Computed values

- TiV2Cl6 in Pnn2: r2SCAN+U+rVV10 E_f -1.64 eV/atom
- GaHfTe in P4/nmm: PBE E_f -0.55 eV/atom
- Ac3Pd4Bi in P-6: PBE E_f -0.79 eV/atom
- MnOF2·2H2O in C2/m: r2SCAN+rVV10 E_f -1.60 eV/atom
- CsPbO(CO3) in Cm: r2SCAN+rVV10 E_f -1.54 eV/atom
- K2BaSnS4 in I-42m: r2SCAN+rVV10 E_f -1.36 eV/atom
- CuGeTeO6 in Pc: r²SCAN E_f -1.19 eV/atom
- PbFeO2F in P4mm: PBE E_f -1.52 eV/atom
- CsMgPdF5 in Imma: r2SCAN+rVV10 E_f -2.80 eV/atom
- MnOsO4 in C2/m: r2SCAN+U E_f -1.56 eV/atom
- V4C2N in C2: r²SCAN E_f -0.82 eV/atom
- Mg3SbAs in C2/c: r2SCAN+rVV10 E_f -0.60 eV/atom